Computed values

PBE gives the calcium titanium sulfide CaTi4S8 in R-3m (-2% uniaxial strain along [11-20]) a density of states within about 0.4 eV of the Fermi level of 0.449 states/eV per atom, an energy relative to the unstrained cell of 3.308 meV/atom and a uniaxial stress, positive in tension of -2.409 GPa. PBE gives C3 Ge3 Si5 Sn1 in P3m1 (+1% uniaxial strain along [0001], other dimensions held) a density of states within about 0.4 eV of the Fermi level of 0.136 states/eV per atom, an energy relative to the unstrained cell of 1.307 meV/atom and a uniaxial stress, positive in tension of 2.535 GPa. PW91 gives intermetallic Ta3Co8Al in C2/m a density of states within about 0.4 eV of the Fermi level of 0.691 states/eV per atom. RPBE predicts that the platinum palladium silicide PtPdSi in P-43m has a density of states within about 0.4 eV of the Fermi level of 0.435 states/eV per atom.